When a film of rhombohedral KLaTe₂(10-14) on cubic InSb(110) is calculated with r²SCAN+rVV10, the work of separation W_sep is 0.424 J/m2, the shortest interatomic distance across the interface is 3.01 angstrom and the dipole-induced potential shift at the interface is -0.720 eV.

When a film of 3C-Ag(100) on cubic Laves phase NdMg₂(100) is calculated with r²SCAN+rVV10, the work of separation W_sep is 2.11 J/m2, the shortest interatomic distance across the interface is 2.67 angstrom and the work function of the film minus that of the substrate is 1.05 eV.